Simulation summary

Calculations on a substitutional scandium impurity at the silicon site (Sc_Si) in 4H-CSi [P63mc] (4H polytype, quasi-cubic (k) Si site, charge -1, no free-carrier scattering, 1e20 defects/cm³) with HSE06 (partly with r2SCAN force constants) + T-matrix and Boltzmann transport (remark: the same calculation in r2SCAN missed its lab check on dopants that give free carriers; the defect's scattering is probably a little low; from a small supercell, whose images affect the defect strongly) yield a phonon thermal conductivity normal to the c-axis at room temperature of 236 W m-1 K-1 and a lattice contribution to the thermal conductivity in the c direction at room temperature of 198 W m-1 K-1.